DFT results

RuCp adsorbed on Ru(0001)
functional: RPBE//rev-vdW-DF2
remark: the same calculation in rev-vdW-DF2 missed its lab check
formation energy with Ru(s), CH4(g) and H2(g) as reference states: 6.16 eV

NH2N adsorbed on the Mo(110) surface
functional: r²SCAN+rVV10//rev-vdW-DF2
remark: the same calculation in rev-vdW-DF2 missed its lab check
E_f (vs. NH3(g), H2(g)): -0.26 eV

CH3CHNHCH3 adsorbed on the Rh(111) surface
functional: r²SCAN+rVV10//rev-vdW-DF2
remark: the same calculation in rev-vdW-DF2 missed its lab check; the slab's lower magnetic state isn't used
E_f [CH4(g)/NH3(g)/H2(g) reference]: 1.42 eV

substitutional N at the O site in low-density amorphous InGaZnO4 (ρ = 5.24 g/cm³), O site with bond lengths of 2.02, 2.04 Å (O–Zn) and 2.22, 2.23 Å (O–In) before defect formation, εF at the CBM, μ = ½E(N2) and ½E(O2)
functional: HISS
remark: a learned potential made the glass; not checked against measurements, and a related check on crystals missed; one site in one model
defect formation energy E^f[X^q] for q = -1: 3.41 eV

CH3CHNHCH3 adsorbed on the Ir(111) surface
functional: rev-vdW-DF2
remark: this method missed its lab check
E_f [CH4(g)/NH3(g)/H2(g) reference]: 1.02 eV

MoO(HCl)NCl2 adsorbed on Mo/N-terminated β-Mo2N(001)
functional: r²SCAN+rVV10//rev-vdW-DF2
remark: the same calculation in rev-vdW-DF2 missed its lab check; some starts fell apart, so it may be short-lived
ΔE_form, energy zero set by solid Mo and HCl, NH3, H2O and H2 gases: -5.18 eV